When lithium magnesium palladium antimonide (LiMg$_3$Pd$_4$Sb$_4$) (space group P-43m, no. 215) is calculated with DFT (r2SCAN), the total magnetic moment per atom is 0.0 μB/atom.
When sodium barium phosphide (NaBaP) (space group P-62m, no. 189) is calculated with optB86b-vdW, the total magnetic moment per atom is 0.0 μB/atom.
We ran r2SCAN+rVV10 on TlSn2Cl5 (space group I4/mcm) and found that its total magnetic moment per atom is 0.0 μB/atom.
When YAl6SiP8 (space group P3m1) is calculated with DFT (r2SCAN), the total magnetic moment per atom is 0.0 μB/atom.
When the Rh-Pt compound Rh$_2$Pt (space group Pnma, no. 62) is calculated with DFT (r2SCAN), the total magnetic moment per atom is 0.0 μB/atom.
We ran r2SCAN+rVV10 on tin arsenide (space group Pm-3m, no. 221) and found that its total magnetic moment per atom is 0.0 μB/atom.
We ran DFT (r2SCAN) on bismuth thorium nitride (BiThN) (space group P4/nmm, no. 129) and found that its total magnetic moment per atom is 0.0 μB/atom.
We ran optB86b-vdW on MoReO$_2$Br$_4$ (space group Cm, no. 8) and found that its total magnetic moment per atom is 0.0 μB/atom.